Simulation summary

ordered In0.5Ga0.5Sb in P4/mmm, tetragonal by LDA => K0 64 GPa
TiFeNiAl in F-43m, cubic by PBEsol => K0 189 GPa
CdHfN2 in P3m1, trigonal by LDA => K0 195 GPa
V5Pd7 in C2/m, monoclinic by PET-OMat-S (machine-learned potential) => K0 173 GPa
MgCoC4N4Se4 in I-4, tetragonal by MACE-MPA-0 (machine-learned potential) => K0 9 GPa
CsKPdSi2 in P3m1, trigonal, on the lattice of CsRbPdSi2 by LDA => K0 20 GPa
Nb2CoSi3 in Cmmm, orthorhombic by PET-OMat-S (machine-learned potential) => K0 157 GPa
Ti4CoPt in P4/mmm, tetragonal by r²SCAN => K0 155 GPa
C4H20B4Cl2N2O6 in P-1, triclinic, at 3 GPa by rVV10 => K0 34 GPa
w-InN by PET-OMat-S+D3(BJ) (machine-learned potential) => K0 129 GPa [lab value: bulk modulus 139 GPa (wurtzite, from measured elastic constants)]
Ni8Mg in I4/mmm, on the lattice of Ni8Al by PBEsol => K0 217 GPa
PdPt6 in C2/m, monoclinic by PET-OMat-S (machine-learned potential) => K0 234 GPa
IrPb2 in Fm-3m, cubic by BEEF-vdW => K0 74 GPa
HgScAu in P-62m, hexagonal by PET-OMat-S (machine-learned potential) => K0 93 GPa
antiperovskite Mn4N by PBEsol => K0 244 GPa
Ti5Fe4Ni in P4/mmm, tetragonal by SevenNet-0 (machine-learned potential) => K0 190 GPa
Ca2Rh in I4/mmm, tetragonal by HSE06 => K0 31 GPa
Co3Pd2Ge3 in P3m1, trigonal by MACE-MPA-0 (machine-learned potential) => K0 125 GPa
LaFe2Sn in P6_3/mmc, hexagonal by MACE-MPA-0 (machine-learned potential) => K0 69 GPa
TlRbLa2O4 in P-6m2, hexagonal by MACE-MPA-0 (machine-learned potential) => K0 65 GPa
Ag6SbPS6 in R3 by PET-OMAD-S (machine-learned potential) => K0 31 GPa
IrTaO4 in P2/c, monoclinic by SevenNet-l3i5 (machine-learned potential) => K0 246 GPa
ZnAlSbSe in R3m by optPBE-vdW => K0 48 GPa
RbKNaSb in P-6m2 by HSE06 => K0 14 GPa
ZrTaCoNi3 in Cc, monoclinic by SevenNet-0 (machine-learned potential) => K0 195 GPa
Ta2Ni3PdAu2 in Ibam, orthorhombic, Ibam order with 50% unlike pairs by PBEsol => K0 231 GPa
Ba6MgCu in I4/mmm, tetragonal by HSE06 => K0 11 GPa
Ni9AuSb2 in P4/mmm, tetragonal by SevenNet-l3i5 (machine-learned potential) => K0 172 GPa
HfZr2Ru4Ge2Si2 in Immm, orthorhombic by PBEsol => K0 202 GPa
Ti3Ni2Al in P4/mmm, tetragonal by PET-OMat-S (machine-learned potential) => K0 128 GPa
LaHgGa in P6_3/mmc, hexagonal by PBEsol => K0 66 GPa
Sr2Ti3O8 in C2/m, monoclinic by rigid-ion Morse (force field) => K0 106 GPa